Compound, Symmetry, Case, Theory, Remark, Result
Ca2Al2SiGeO8F2, C2, -, DFT-HSE06, -, calculated band gap 6.61 eV
BaCaZn2Sn2, P-3m1, "(11-20) surface, 4.7 Å film", DFT-HSE06, -, ionization potential 3.32 eV
Ta3Nb8, C2/m, "(001) slab, film 12.4 angstroms in thickness", DFT-r2SCAN, -, mean distance to the nearest neighbour 2.727 Å; distance between the film's outermost nuclei 11.36 Å; shortest distance between two atoms 2.631 Å
YRh2As2, P4/nmm, "neutral interstitial Rh (Rh_i), 30-atom simulation cell", DFT-r2SCAN, -, largest shift of a host atom 0.409 Å
strontium hexafluorotitanate, R-3m, "(11-20) slab, film 14.3 angstroms in thickness", DFT-PBEsol, doubtful: this method may have relaxed the cell to another structure than the given one, surface energy 0.11 J/m²
KCa2O6I, R3, "Sr-for-K substitution (SrK), 1 out of 4", DFT-PBEsol, doubtful, net spin moment of the cell 0.387 μB; largest spin moment on one atom 0.018 μB
TiSn3S7Te, P3m1, "Cl-for-S substitution (ClS) (site 2 of 7), 1 out of 21", DFT-r2SCAN, -, density of states within about 0.4 eV of the Fermi level 0.364 states/eV per atom
hexagonal nickel nitride, -, "O-for-N substitution (ON), 1 out of 6", HISS, doubtful: the cell isn't fully relaxed, density of states within about 0.4 eV of the Fermi level 0.343 states/eV per atom